First-principles data

band alignment in G0W0 (on r²SCAN's bands) gives the (1-10) surface of triclinic V2Mo2O11 in P1 an E_vac − E_VBM at the G0W0 level of 8.84 eV and an electron affinity χ of the lowest-energy surface from G_0W_0 of 6.08 eV.
r2SCAN gives tetragonal gallium antimonate in I4_1md a formation energy of -1.80 eV atom⁻¹.
HSE06 predicts that rhombohedral CoGa3(BO3)4 in R32 has a calculated band gap of 3.89 eV.
r2SCAN gives Sc3Cu5 in P4/mmm a cell volume per atom of 15.4 A^3/atom.
r²SCAN+rVV10 gives tetragonal LiTlAgInSe4 in I-4 a formation energy of -0.61 eV atom⁻¹.
r²SCAN+rVV10 predicts that tetragonal LiMgBeInTe4 in I-4 has a formation energy of -0.73 eV atom⁻¹.
GLLB-SC predicts that Li2CaMgAl2N4 in Pc has a calculated Eg,dir − Eg (GLLB-SC) of 0.03 eV.
r²SCAN+rVV10 gives triclinic Sr16Ge3As2Te7 in P1 a volumetric mass density of 4.74 g cm⁻³ and an energy relative to competing phases of 26 meV per atom.